First-principles data

compound; case; method; remark; average Si-Co back-bond ICOHP before surface modification (bonds that stay intact, surface Si that receives 1 added I) [eV]; back-bond strength as mean ICOHP after modification, intact Si–Co bonds of surface Si bonded to 1 added I [eV]
CoSi2(111) with Si–Co–Si trilayer termination and 0.9 I atoms nm⁻² adsorbed on the initially clean surface; 1.10 nm² slab cell; r2SCAN+rVV10; from a provisional projection; -2.43; -2.28